With r2SCAN+rVV10, we obtain for a 4-atom Fe cluster on Si(111), with one CH3 on each top Si atom (lowest heaped or upright form) (remark: may include a change of the surface itself; an atom lies within the surface; the lowest form lies wholly beneath the top layer) a shortest Fe-Fe internuclear distance in the cluster of 2.22 Å, a shortest distance to a surface H atom of 1.77 Å, a net Hirshfeld spin moment of the cluster of 5.3 μ_B and a cluster/support interaction energy with the isolated cluster kept at its adsorbed geometry (positive for attraction) of 5.15 eV. Calculations on a 6-atom Fe cluster on Ag(111) (lowest flat-lying form) with r2SCAN+rVV10 yield a shortest Fe-Fe internuclear distance in the cluster of 2.26 Å, a shortest distance to a surface Ag atom of 2.57 Å, a total Bader charge of the cluster of 1.10 e, a net Hirshfeld spin moment of the cluster of 19.5 μ_B and a cluster/support interaction energy with the isolated cluster kept at its adsorbed geometry (positive for attraction) of 8.31 eV.